Within ωB97M-V//ωB97X-D3(BJ), the MoO2I2···SiF2 reactant complex on the gas-phase insertion pathway to MoO2(SiF2I)I (singlet) (remark: not checked against measurements) is found to have an enthalpy relative to the separated reactants at 298 K of -22.9 kJ mol⁻¹. Within HSE06 on r²SCAN geometries, a Ga atom (bonded to 4 O at 1.80 to 1.90 Å) in amorphous phase of In-Ga-Zn-O with 4:1:1 cation stoichiometry (defect-free, quenched sample 4) (remark: such values missed their lab check; a learned potential made the glass) is found to have a C_Q (e²qQ/h) of ⁷¹Ga of -19.7 MHz. Within a collision-limit estimate on PBE0-D3(BJ), the gas-phase reaction InEt2 → InEt + Et (remark: not checked against measurements) is found to have a log10 k∞ (s⁻¹), upper bound, 200 °C of 8.3, a log10 k∞ (s⁻¹), upper bound, 300 °C of 10.2 and a log10 k∞ (s⁻¹), upper bound, 400 °C of 11.4. Within r²SCAN+rVV10, the reaction Si-N + H2O → Si-OH + H-N of one molecule with one Si-N bond in hydrogenated amorphous silicon nitride (SiN:H) with 20% H (modelled as Si44N62H26) (at one 1.76 Å bond picked as typical, with the attacked Si bonded to 4 N, and the leaving N to 3 Si at angles of 120° and 122° to the bond, with the molecule beside it, before it reacts) (remark: the glass is a bond-switching model) is found to have a net atomic charge on the attacked Si (Bader) of 3.08 e, a Bader charge q(N) of the leaving atom of -2.29 e, a Bader effective charge of the O atom originating from the molecule of -1.33 e and a net Bader charge on the transferring H of 0.64 e. Within DFT-r2SCAN, Be on C's site in 4H-SiC (space group P63mc) (on the quasi-cubic site of C, net spin 1 μB at charge -1 and 0 μB at charge -2) (remark: the same atoms are lower as another defect; such barriers missed their lab check, and real ones can be far lower) is found to have a classical barrier to electron trapping by the defect in charge state -1, from configuration-coordinate curves of 0.07 eV, a Marcus barrier height for electron trapping at the defect with charge -1 of 0.06 eV and a Marcus barrier for valence-band hole capture by the -2 charge state of 1.48 eV. The removal of one surface atom as Ni(g) on initially clean Ni(110) after adsorption of 17.7 H atoms per nm² (0.68 nm² cell) was studied in rev-vdW-DF2//r²SCAN+rVV10 (remark: not checked against measurements; an upper bound; its electronic state is in doubt), where its E_rem, lowest value among the sites found, any ligands sourced from the surface equals 5.18 eV. Within transition-state theory on r²SCAN+rVV10, one H2 molecule in borosilicate glass with an atomic ratio B:Si = 4:15 (modeled as Si30B8O72) (at one cell's bottleneck, in a ring of 6 Si, 2 B and 8 O atoms, centred 2.05 Å from the nearest atom of the undisturbed glass, closest contact H to O 2.11 Å) (remark: not checked against measurements; the glass is a bond-switching model; uncertain by an order of magnitude or more; a real film may be far more permeable) is found to have a decimal logarithm of the permeability P (mol m⁻¹ s⁻¹ Pa⁻¹) of that simulation cell in the dilute-gas limit at 25 °C of -21.1, a decimal logarithm of the permeability P (mol m⁻¹ s⁻¹ Pa⁻¹) of that simulation cell in the dilute-gas limit at 200 °C of -18.0, a decimal logarithm of the permeability P (mol m⁻¹ s⁻¹ Pa⁻¹) of that simulation cell in the dilute-gas limit at 400 °C of -16.4 and a decimal logarithm of the permeability P (mol m⁻¹ s⁻¹ Pa⁻¹) of that simulation cell in the dilute-gas limit at 900 °C of -14.7. Within DFT-r2SCAN, O vacancy with 2 added F atoms near the amorphous Al2O3/amorphous InGaZnO4 interface (1.6 Å into the amorphous InGaZnO4 from interface 2) (remark: one site in one model; includes a wider rearrangement of the stack; a lower structure may be missing; not checked against measurements) is found to have a total energy gain from adding 2 free F atoms, with the Fermi level at the top of the valence band of amorphous InGaZnO4 of 5.61 eV, an EB (positive = exothermic binding) from 2 atomic F, midgap EF in a-InGaZnO4 of 7.12 eV and a binding energy of 2 F relative to free atoms (positive = bound), with the Fermi level at the conduction band minimum of amorphous InGaZnO4 of 8.63 eV.